tetragonal RuMo2Ti2 in No. 139, -1.2% uniaxial strain along [100] by DFT (LDA) -> density of states N(E) averaged over approximately EF ± 0.2 eV 0.492 states/eV per atom
tetragonal MnNiSrGe2 in No. 119 by WC -> density of states N(E) averaged over approximately EF ± 0.2 eV 0.602 states/eV per atom, spin polarisation of the electronic states near the Fermi level 14.02 %, largest local magnetic moment (spin contribution) 2.845 Bohr magnetons
Lu3Bi3Al2N in Fmm2 by HISS (remark: doubtful: it relaxed to a cell whose proportions differ from the given one's by over 8%) -> density of states N(E) averaged over approximately EF ± 0.2 eV 0.172 states/eV per atom
rhombohedral Au2AsSe in No. 166 by r2SCAN+SOC -> density of states N(E) averaged over approximately EF ± 0.2 eV 0.428 states/eV per atom, average Fermi velocity 8.255 10⁵ m/s
monoclinic barium bismuth oxide in No. 12, +3% uniaxial strain along [001], other dimensions held by WC -> density of states N(E) averaged over approximately EF ± 0.2 eV 0.098 states/eV per atom, energy relative to the unstrained structure 9.190 meV per atom, tension-positive uniaxial stress 5.674 GPa
tetragonal Al4GaIr5 in No. 123 by optB86b-vdW -> density of states N(E) averaged over approximately EF ± 0.2 eV 0.309 states/eV per atom
orthorhombic CoLiN in No. 31 by DFT-r2SCAN -> density of states N(E) averaged over approximately EF ± 0.2 eV 0.480 states/eV per atom
hexagonal stannous sulfide in No. 187 by PBEsol+SOC -> density of states N(E) averaged over approximately EF ± 0.2 eV 0.272 states/eV per atom
orthorhombic Al3PtY4 in No. 25, -3% biaxial strain in the (010) plane by DFT-PBEsol -> density of states N(E) averaged over approximately EF ± 0.2 eV 0.857 states/eV per atom, energy relative to the unstrained structure 16.74 meV per atom, average in-plane stress (tensile positive) -3.963 GPa
B2 GaCo in No. 221, +1.5% biaxial strain in the (111) plane by N12-SX -> density of states N(E) averaged over approximately EF ± 0.2 eV 0.279 states/eV per atom, average Fermi velocity 4.453 10⁵ m/s
TaS2 in Fmm2, on the lattice of TaSe2 by MS1 -> density of states N(E) averaged over approximately EF ± 0.2 eV 0.871 states/eV per atom, average Fermi velocity 2.254 10⁵ m/s
tetragonal Cd4SSe2Te in No. 123, at 3 GPa by DFT (LDA) -> density of states N(E) averaged over approximately EF ± 0.2 eV 0.247 states/eV per atom
rhombohedral rhenium triboride in No. 166, -3% biaxial strain in the (0001) plane by SCAN+rVV10 -> density of states N(E) averaged over approximately EF ± 0.2 eV 0.236 states/eV per atom, energy relative to the unstrained structure 28.92 meV per atom, average in-plane stress (tensile positive) -18.31 GPa
orthorhombic PtRu2W in No. 38, -2% biaxial strain in the (001) plane by DFT-HSE06 -> density of states N(E) averaged over approximately EF ± 0.2 eV 0.424 states/eV per atom
Hf3NbCN3 in Amm2, -1.5% biaxial strain in the (001) plane, other dimensions held by MS-PBEl -> density of states N(E) averaged over approximately EF ± 0.2 eV 0.280 states/eV per atom
tetragonal SnIn2Ti5 in No. 139 by DFT-PBEsol -> density of states N(E) averaged over approximately EF ± 0.2 eV 1.054 states/eV per atom
monoclinic Zn2Co2Ce3 in No. 12, at 6 GPa by DFT-r2SCAN -> density of states N(E) averaged over approximately EF ± 0.2 eV 1.306 states/eV per atom
bcc elemental iron by DFT-PBEsol -> density of states N(E) averaged over approximately EF ± 0.2 eV 0.954 states/eV per atom, average Fermi velocity 4.169 10⁵ m/s, spin polarisation of the electronic states near the Fermi level 43.90 %, polycrystalline shear modulus in the Voigt-Reuss-Hill approximation 104.7 GPa, E_VRH 272.1 GPa, C11 330.0 GPa [observed: shear modulus 84 GPa (α, bcc), Young's modulus 211 GPa (electrolytic iron), C11 237 GPa (bcc, 250 K)]
TiAuAl in P63/mmc, -0.75% biaxial strain in the (10-10) plane by DFT (LDA) -> density of states N(E) averaged over approximately EF ± 0.2 eV 0.925 states/eV per atom
cubic AlFeRuCr in No. 216 by DFT (LDA) -> density of states N(E) averaged over approximately EF ± 0.2 eV 0.898 states/eV per atom, average Fermi velocity 1.565 10⁵ m/s, spin polarisation of the electronic states near the Fermi level 75.10 %, largest local magnetic moment (spin contribution) 0.810 Bohr magnetons
rhombohedral WTa3B3 in No. 160, at 6 GPa by MGGAC -> density of states N(E) averaged over approximately EF ± 0.2 eV 0.369 states/eV per atom
tetragonal GaTlCa2N2 in No. 99 by AM05 (remark: doubtful: the k-mesh, or the interpolation on it, may be too coarse) -> density of states N(E) averaged over approximately EF ± 0.2 eV 0.135 states/eV per atom
orthorhombic Al4Ni2TaTi in No. 25 by DFT-PBEsol -> density of states N(E) averaged over approximately EF ± 0.2 eV 0.714 states/eV per atom, polycrystalline shear modulus in the Voigt-Reuss-Hill approximation 49.90 GPa, E_VRH 134.4 GPa, isotropic Poisson ratio (VRH) 0.347, isotropic aggregate VP 5.662 km s⁻¹, polycrystalline transverse sound velocity 2.740 km s⁻¹
tetragonal Al4Ta2Sc in No. 139 by DFT-HSE06 -> density of states N(E) averaged over approximately EF ± 0.2 eV 0.272 states/eV per atom